{"formula": "ordered Sc₀.₈In₀.₂N", "sg": "#12", "case": "-1.5% strain applied along the [010] axis", "xc": "PBEsol", "harmonic mean of the directional hole effective masses [m_e]": 0.512, "E_strained − E_unstrained [meV/atom]": 3.076, "σ_uniaxial (tensile > 0) [GPa]": -5.807}
{"formula": "Cu₄In₃AlO₈", "sg": "#10", "case": "at 2 GPa", "xc": "r2SCAN", "remark": "doubtful", "harmonic mean of the directional hole effective masses [m_e]": 3.191}
{"formula": "KLiH₂Se₂", "sg": "#115", "xc": "r2SCAN", "remark": "doubtful", "harmonic mean of the directional hole effective masses [m_e]": 1.047}
{"formula": "ordered In₀.₄Al₀.₆N", "sg": "#166", "case": "(0001) plane strained biaxially by +1.2%", "xc": "PBE", "harmonic mean of the directional hole effective masses [m_e]": 0.795, "E_strained − E_unstrained [meV/atom]": 4.411, "half-trace of the in-plane stress tensor (compression negative) [GPa]": 5.840}
{"formula": "BiSbTe3", "case": "sheet", "xc": "GLLB-SC", "harmonic mean of the directional hole effective masses [m_e]": 0.729}
{"formula": "InAlS₃", "sg": "#8", "xc": "SCAN", "harmonic mean of the directional hole effective masses [m_e]": 1.330}
{"formula": "HfP2S6", "sg": "Fdd2", "case": "+1% biaxial strain in the (001) plane, other dimensions held", "xc": "TPSS", "harmonic mean of the directional hole effective masses [m_e]": 1.672}
{"formula": "HfZr₂TiO₈", "sg": "#82", "xc": "PBE", "harmonic mean of the directional hole effective masses [m_e]": 1.671}
{"formula": "CsInO₂", "sg": "#194", "xc": "WC", "harmonic mean of the directional hole effective masses [m_e]": 0.846}
{"formula": "NaGeI₃", "sg": "#160", "xc": "mBJ", "harmonic mean of the directional hole effective masses [m_e]": 0.228}
{"formula": "Mo₂SSe₂Te", "sg": "#11", "case": "(001) plane strained biaxially by -1.2%", "xc": "PBE+D3(BJ)", "harmonic mean of the directional hole effective masses [m_e]": 1.338, "E_strained − E_unstrained [meV/atom]": 3.916, "half-trace of the in-plane stress tensor (compression negative) [GPa]": -2.461}
{"formula": "NaScHfTiO6", "sg": "F-43m", "xc": "r2SCAN", "remark": "doubtful", "harmonic mean of the directional hole effective masses [m_e]": 1.122}